Formula & System & Functional & Remark & Excess stress per face along the cell's 5.01 Å edge (positive if tensile) [N/m] & Excess stress per face perpendicular to the cell's 5.01 Å edge (positive if tensile) [N/m] & Magnitude of the shear excess stress per face along the cell's 5.01 Å edge [N/m] \\
\hline
free-standing HfO2 slab (parent phase: polar orthorhombic Pca21, orientation: (101), cation layers: 8) & polar axis c, with 1 × (O²⁻ added on the positive face and O²⁻ taken off on the negative face) per 36 Å² cell & r²SCAN+rVV10 & not checked against measurements; includes the effect of the field from its faces' net charge & -0.94 & 8.09 & 0.46 \\